Calculated properties

- SnGaZnOx glass (Sn:Ga:Zn = 71:16:13): r²SCAN with HSE06's shift (remark: a learned potential made the glass) calculated Tauc-plot optical bandgap 2.24 eV, refractive index at 633 nm 2.062
- amorphous Nb55Ba45 oxide: r²SCAN with HSE06's shift (remark: a learned potential made the glass) calculated Tauc-plot optical bandgap 4.64 eV, refractive index at 633 nm 1.956
- HfZrTiAlOx glass (Hf:Zr:Ti:Al = 50:36:9:5): r²SCAN with HSE06's shift (remark: a learned potential made the glass) calculated Tauc-plot optical bandgap 4.42 eV, refractive index at 633 nm 2.130
- AlCaSiBOx glass (Al:Ca:Si:B = 43:25:25:7): r²SCAN with HSE06's shift (remark: a learned potential made the glass) calculated Tauc-plot optical bandgap 6.09 eV, refractive index at 633 nm 1.617
- LaHfZrYOx glass (La:Hf:Zr:Y = 27:26:24:23): r²SCAN with HSE06's shift (remark: a learned potential made the glass) calculated Tauc-plot optical bandgap 5.24 eV, refractive index at 633 nm 2.088
- Hf-Al-O-N glass (cation ratio Hf:Al = 75:25, N/(N+O) = 0.3): r²SCAN with HSE06's shift (remark: a learned potential made the glass) calculated Tauc-plot optical bandgap 3.81 eV, refractive index at 633 nm 2.219
- TaYOx glass (Ta:Y = 58:42): r²SCAN with HSE06's shift (remark: a learned potential made the glass) calculated Tauc-plot optical bandgap 4.83 eV, refractive index at 633 nm 2.059
- YZrTaOx glass (Y:Zr:Ta = 46:30:24): r²SCAN with HSE06's shift (remark: a learned potential made the glass) calculated Tauc-plot optical bandgap 5.08 eV, refractive index at 633 nm 2.072